Task: estimate the HISS result for a Si dangling bond (backed by three N) near the interface of SiO2 on Si3N4 (model 2) (depth in a-Si<sub>3</sub>N<sub>4</sub> = 2.4 Å, relative to interface 2) (remark: one site in one model; the same calculation in HSE06 missed its lab check).
Answer: transition level above valence band of amorphous Si3N4 (+1/0) 1.53 eV and transition level above valence band of amorphous Si3N4 (0/-1) 3.18 eV